Simulation summary

According to LDA on r2SCAN+rVV10 geometries, an MFM capacitor at V = 0 (film: Pca21 ZrO$_2$ (001), both electrodes: W (110)) (8 cation planes thick, bcc W strained to fit the film, abrupt single-domain model, polarization counted from cubic fluorite, with 1 O added for each outermost cation at its top interface, polarized away from the top interface) (remark: not checked against measurements; includes any change in the interface's reconstruction) has an energy relative to the stoichiometric interface (O$_2$ reference at 0 K, uncorrected) of -4.29 eV per O added.

At the PBEsol with a finer k-mesh on r2SCAN+rVV10 geometries level, a shorted capacitor of polar (Pca21) HfO2 (001) between Mo(110) electrodes (8 cation planes thick, bcc Mo strained to fit the film, abrupt single-domain model, polarization counted from cubic fluorite, with 1 O added for each outermost cation at its top interface, polarized toward the top interface) (remark: not checked against measurements; an energy is sensitive to the k-mesh; includes any change in the interface's reconstruction) shows an energy relative to the stoichiometric interface (O$_2$ reference at 0 K, uncorrected) of -4.06 eV per O added.